r2SCAN gives LiSiON (space group P3m1) a mass density of 2.85 g/cm3, an energy relative to competing phases of 102 meV per atom and a cohesive energy of the solid of 5.41 eV atom⁻¹.
r2SCAN gives LuPO4 (space group Cmcm, #63) a mass density of 6.42 g/cm3, an energy relative to competing phases of 35 meV per atom and a cohesive energy of the solid of 6.37 eV atom⁻¹. Measurements on LuPO4 (I41/amd) find a density of 6.5 g/cm³ (single crystal, Ce-activated).